formula & space group & system & functional & result \\
\hline
Pt$_{3}$SeS$_{5}$ & - & 2D sheet, in-plane ε$_{xx}$ = ε$_{yy}$ = +0.75% & DFT-PBEsol & mean distance to the nearest neighbour 2.395 Å; height between the outermost atoms 2.542 Å; shortest distance from Se to its first shell of neighbours 2.487 Å; longest distance from Se to its first shell of neighbours 2.487 Å \\
Ag$_{2}$ClBr & Imma, #74 & biaxially strained by +3.6% in the (001) plane & DFT-PBE & calculated band gap 0.58 eV \\